Formula; Symmetry; Theory; ΔHf [eV atom⁻¹]; observed
Hg10Zn6BeTcO18; P1; r2SCAN; -0.87; -
AgTaMoS4; Pmma; r2SCAN+rVV10; -0.93; -
SnNbS2; P21/c; r2SCAN+rVV10; -0.94; -
Ba16GdSc15O40; P1; r2SCAN; -3.38; -
GdAg15Al7[BO3(OH)](BO4)7; P1; r2SCAN; -1.88; -
SrAl2SiC; Cmcm; r2SCAN; -0.05; -
PtTe; R-3m; rev-vdW-DF2; -0.32; -
SrSeO3; Pnma; r2SCAN+rVV10; -2.07; SrSeO3 (phase not stated): formation enthalpy -250.4 kcal/mol, or -2.172 eV/atom (298 K)
BiTh2TaO8; I-42m; r2SCAN; -3.22; -
Sc7Sn2N6; P63/mmc; r2SCAN+rVV10; -1.87; -
MnCoRhSb; P4/nmm; r2SCAN; -0.33; -
In2IrO6; P42/mnm; r2SCAN; -1.28; -
Zn3H2O2; P-4m2; r2SCAN; -0.85; -
In15IrSi8O40; P2; r2SCANh; -2.20; -
AgBi2TaTe2O10; P-1; HSE06; -1.31; -
ZrHgCd; Pnma; r2SCAN; -0.16; -
Hf5Si3N; P63/mcm; r2SCAN; -1.10; -
HfTaN3; R3c; r2SCAN; -1.52; -
Lu3TiO6; Ia-3; r2SCAN+U; -3.73; -
Ba2V2O7; P-1; HSE06; -2.91; -
Pb5Zr12N8; P-6m2; r2SCAN; -1.30; -
Hf4Zr3SbO16; P1; r2SCAN; -3.44; -
monoclinic Y2O3; C2/m; HSE06; -3.67; Y2O3 (C): formation enthalpy -1905.3 kJ/mol (298 K)
Ac2Al9; Cmcm; r2SCAN; -0.30; -